First-principles data

Within r2SCAN (VASP), N substituting for P at the (111) coherent twin boundary in indium(III) phosphide (F$\bar{4}$3m, no. 216) (rotational twin, 0 charge state, energy at its bulk site set to zero) (remark: not checked against measurements) is found to have a site energy (1.3 Å from the fault's middle towards the cation face, in hexagonal stacking) of -0.010 eV, a site energy (2.1 Å from the fault's middle towards the anion face, in cubic stacking) of 0.008 eV, a site energy (4.7 Å from the fault's middle towards the cation face, in cubic stacking) of 0.002 eV and a site energy (5.6 Å from the fault's middle towards the anion face, in cubic stacking) of 0.000 eV.

Ag interstitial at the (111) intrinsic stacking fault in germanium (Fd$\bar{3}$m, no. 227) (charge q = +1, vs. its ground-state bulk site) was studied in HSE06 on r2SCAN geometries (VASP) (remark: not checked against measurements), where its site energy (1.6 Å from the fault's middle, beside 6 Ge) equals -0.249 eV.

Within r2SCAN (VASP), Ca_Ru at the (111) intrinsic stacking fault in ruthenium metal (Fm$\bar{3}$m, no. 225) (bulk site taken as the zero of energy) (remark: not checked against measurements; the reference site may not be converged) is found to have a site energy (1.1 Å from the fault's middle, in hexagonal stacking) of 0.848 eV, a site energy (3.2 Å from the fault's middle, in cubic stacking) of 0.181 eV, a site energy (5.4 Å from the fault's middle, in cubic stacking) of -0.131 eV and a site energy (9.8 Å from the fault's middle, in cubic stacking) of -0.033 eV.

Within r2SCAN (VASP), substitutional Al on the C site at the (4,1) stacking fault on the (0001) plane in silicon carbide (P6$_3$mc, no. 186) (4H, Zhdanov sequence running toward the Si face, q = -1, with respect to the same defect at the bulk cubic site on the polar fault's low-energy side) (remark: not checked against measurements; uncertain by about 0.005 eV from the potential step across the fault) is found to have a site energy (0.3 Å from the fault's middle towards the anion face, in cubic stacking) of -0.044 eV, a site energy (2.2 Å from the fault's middle towards the cation face, in cubic stacking) of -0.138 eV, a site energy (2.8 Å from the fault's middle towards the anion face, in cubic stacking) of 0.025 eV, a site energy (4.7 Å from the fault's middle towards the cation face, in hexagonal stacking) of -0.070 eV and a site energy (10.4 Å from the fault's middle towards the anion face, in hexagonal stacking) of 0.079 eV.